Computed values

Task: estimate the scalar-relativistic r²SCAN result for an isolated Zn⁰–Ba⁰ atom pair (lowest electronic state found, classical scattering, repulsive part of the potential, vs. center-of-mass energy) (remark: not checked against measurements).
Answer: momentum-transfer cross section (at 100 eV) 4.64 Å², momentum-transfer cross section (at 300 eV) 2.89 Å², momentum-transfer cross section (at 1000 eV) 1.63 Å² and momentum-transfer cross section (at 3000 eV) 0.862 Å²